At the PBEsol level, Ag3NbTe2S2 (space group Cmm2) shows a harmonic average of the effective mass of holes over crystal directions of 0.457 m0, a G_Hill of 14.12 GPa, a VRH Young's modulus of 36.31 GPa, a Γ-point frequency of the computational cell's topmost phonon branch of 388.7 cm⁻¹, a ν (Hill average) of 0.286 and a longitudinal wave velocity of the polycrystalline aggregate of 2.954 km/s.

At the PBEsol level, P substituting for O in a sheet of WO2 (4.17% P) (remark: doubtful) shows a net magnetic moment of the simulation cell (spin only) of 0.406 μ_B and a max. atomic spin moment ms of 0.019 μ_B.

At the LDA level, an atomically thin sheet of monoclinic C2 Co1 N2 S2 (space group No. 12) (1-layer slab) shows a cleavage energy Ecl of 0.2 J/m^2.

According to PBE0, Zn substituting for Al in zinc-blende AlP (space group F-43m) (1 in 27) (remark: doubtful) has a net magnetic moment of the simulation cell (spin only) of 1 μ_B.